First-principles data

| Compound | Symmetry | System | Theory | Remark | E_f [eV] |
|---|---|---|---|---|---|
| Ti3NbRu3Co | #38 | neutral vacancy on the Ru sublattice (next to 2 Co, 2 Nb, 4 Ru and 6 Ti), 32-atom cell, from the pure elements | PBEsol | - | 2.2 |
| Ti2Te | #139 | neutral vacancy on the Te sublattice, 27-atom cell, Ti-rich | HSE06 | doubtful: it includes the strain energy of another functional's geometry | 2.7 |
| CrAl | #74 | neutral Al-on-Cr antisite defect, 36-atom cell, Al-rich | r2SCAN | doubtful: the cells may be in different spin or electronic states, so their differences needn't come from the stated change | -2.6 |
| Ni3Sn2Sb2 | #1 | neutral vacancy on the Ni sublattice (next to 2 Ni, 3 Sb and 3 Sn), 35-atom cell, from the pure elements | r2SCAN | - | 0.8 |